{"formula": "HfGe2F8", "sg": "#12", "xc": "r²SCAN+rVV10", "hole mass (at 2° from c) [m_e]": 2.5, "hole mass (along b) [m_e]": 2.6, "hole mass (at 2° from the normal to the bc plane) [m_e]": 2.8}
{"formula": "CaHfAs2O8", "sg": "#119", "xc": "DFT (r2SCAN)", "hole mass (in the ab plane) [m_e]": 2.8, "hole mass (along c) [m_e]": 6.2}
{"formula": "Mg8B5N10I", "sg": "#74", "xc": "DFT (r2SCAN)", "hole mass (along a) [m_e]": 1.1, "hole mass (along c) [m_e]": 13, "hole mass (along b) [m_e]": 22}
{"formula": "monazite-type CaSeO4", "sg": "P21/c", "xc": "DFT (r2SCAN)", "hole mass (at 13° from the normal to the ab plane) [m_e]": 6.8, "hole mass (along b) [m_e]": 7.7, "hole mass (at 13° from a) [m_e]": 22}
{"formula": "MgMnN2", "sg": "R-3m", "xc": "DFT (r2SCAN)", "hole mass (in the ab plane) [m_e]": 0.95, "hole mass (along c) [m_e]": 2.3}
{"formula": "Tl3Na2RbCl6", "sg": "#12", "xc": "r²SCAN+rVV10", "hole mass (at 20° from [10−1]) [m_e]": 1.5, "hole mass (along b) [m_e]": 2.5, "hole mass (at 21° from [101]) [m_e]": 4.1}
{"formula": "Ca3GeBr2", "sg": "#71", "xc": "r²SCAN+rVV10", "hole mass (along a) [m_e]": 0.17, "hole mass (along b) [m_e]": 1.4, "hole mass (along c) [m_e]": 2.8}
{"formula": "Tl3Fr2Cl5", "sg": "#12", "xc": "r²SCAN+rVV10", "hole mass (at 3° from the normal to the bc plane) [m_e]": 1.3, "hole mass (along b) [m_e]": 5.1, "hole mass (at 3° from c) [m_e]": 8.5}
{"formula": "PuMg3Li2O6", "sg": "#12", "xc": "DFT (r2SCAN)", "hole mass (at 19° from the normal to the ab plane) [m_e]": 5.1, "hole mass (along b) [m_e]": 14, "hole mass (at 19° from a) [m_e]": 24}
{"formula": "TiGeO4", "sg": "Cmmm", "xc": "DFT (r2SCAN)", "hole mass (along b) [m_e]": 1.4, "hole mass (along a) [m_e]": 1.6, "hole mass (along c) [m_e]": 2.4}
{"formula": "Cr2La2RaO7", "sg": "#139", "xc": "r²SCAN+U", "hole mass (in the ab plane) [m_e]": 2.4, "hole mass (along c) [m_e]": 18}
{"formula": "Y2HfS5", "sg": "Cmcm", "xc": "r²SCAN+rVV10", "hole mass (along c) [m_e]": 0.32, "hole mass (along b) [m_e]": 1.4, "hole mass (along a) [m_e]": 7.7}